First-principles data

## NH2NH adsorbed on Mo(110) precovered with 8.9 Cl per nm², 1.12 nm² cell
r²SCAN+rVV10//rev-vdW-DF2 results
remark: the same calculation in rev-vdW-DF2 missed its lab check on clean surfaces; the layer rearranges into a higher form than its reference, and a lower one may exist
formation energy w.r.t. NH₃(g) + H₂(g): 1.19 eV
E_ads − E_ads(clean surface), positive if weaker: 1.54 eV

## N_O defect in a-Ga-Zn-O (Ga/Zn = 5/1), O site originally coordinated by three Ga at 1.85, 1.85 and 1.89 Å, Fermi level at the CBM, relative to ½N₂ and ½O₂
HSE06 results
remark: a learned potential made the glass; not checked against measurements, and a related check on crystals missed; one site in one model
ΔEf (charge +1): 5.41 eV
ΔEf (charge -1): 2.94 eV